Computed values

PET-OMat-S+D3(BJ) (machine-learned potential) gives a neutral Ga monovacancy (VGa) (site 1 of 2) in tetragonal Zn₃Ga₂Ge₃N₈ in P-4 (32-atom supercell, referenced to the pure elements) an E_form of 7.28 eV.

vdW-DF2 predicts that a neutral Se-on-Mo antisite (Se_{Mo}) (next to 6 S) in monoclinic Mo₂V₂S₅Se₃ in Pm (24-atom supercell, referenced to the pure elements) (remark: doubtful: it includes the strain energy of another functional's geometry) has an E_form of 5.90 eV.

DFT (PBEsol) predicts that a neutral Sb vacancy in Ga6PAs3Sb2 in C222 (24-atom cell, from the pure elements) (remark: doubtful: it relaxed to a cell whose proportions differ from the given one's by over 8%) has an E_form of 2.61 eV.

DFT (r2SCAN) gives a neutral Sn-on-W antisite (SnW) (next to 1 S and 5 Se) in monoclinic W₃SnS₄Se₄ in Pm (24-atom supercell, referenced to the pure elements) (remark: doubtful: it includes the strain energy of another functional's geometry) an E_form of 4.07 eV.

DFT (r2SCAN) gives the neutral He interstitial (Heᵢ) in stillwellite-type LaBSiO₅ in P3₁ (24-atom supercell, referenced to the pure elements) an E_form of 0.98 eV.

hybrid DFT (HSE06) gives a neutral Ni monovacancy (VNi) (14-fold site) in monoclinic YCo₄Ni₈ in C2/m (26-atom supercell, referenced to the pure elements) (remark: doubtful: it includes the strain energy of another functional's geometry) an E_form of 1.45 eV.

hybrid DFT (HSE06) predicts that a neutral W-on-Se antisite (WSe) (site 1 of 2) in monoclinic NbW₄S₈Se₂ in Cm (30-atom supercell, referenced to the pure elements) (remark: doubtful: it includes the strain energy of another functional's geometry) has an E_form of 5.40 eV.

hybrid DFT (HSE06) gives a neutral Au monovacancy (VAu) in trigonal SrAuSi in P3m1 (54-atom supercell, referenced to the pure elements) (remark: doubtful: it includes the strain energy of another functional's geometry) an E_form of 2.37 eV.